Task: estimate the r²SCAN result for TiV3C3 (R3m, #160) (+3% equibiaxial strain in (0001), other strain components zero).
Answer: electronic DOS in a window of about ±0.2 eV centered on the Fermi energy 0.683 states/eV per atom, total energy per atom referenced to zero strain 28.59 meV per atom and mean in-plane stress (negative in compression) 14.24 GPa

Q: What does LDA give for Fe2PtNi5 (Cmmm, #65) ((001) biaxial strain, ε = +1.5%)?
A: The magnetic moment is 1.15 μB per atom.

Q: What does r²SCAN give for AlSe (Fm-3m, #225) (in the unit cell of InSe)?
A: The nearest-neighbor distance averaged over all atoms is 2.931 Å and the ⟨d⟩ from the Al site to its 6 NNs is 2.931 Å.

Q: What does PBEsol+DMFT give for PtMoO4 (P2/c, #13)?
A: The largest screened d-shell local moment in the paramagnetic phase is 0.275 Bohr magnetons, the instantaneous d-shell moment (maximum over sites) is 1.655 Bohr magnetons and the ratio of the quasiparticle effective mass to the band mass is 1.203.

Task: estimate the PET-MAD-S 1.6 (machine-learned potential) result for Bi6Se5 (C2/m).
Answer: cell volume per atom 30.0 Å3/atom

Task: estimate the rev-vdW-DF2 result for Ba3SSe2 (Immm, #71) (remark: doubtful: it includes the strain energy of another functional's geometry).
Answer: formation energy per atom -2.18 eV atom⁻¹

Q: What does r2SCAN50 give for In3Al2P2Sb3 (R3m, #160)?
A: The calculated E_gap is 2.35 eV.

Task: estimate the PBEsol result for AuC2N3 (Cmcm, #63).
Answer: CBM effective mass 0.26 m0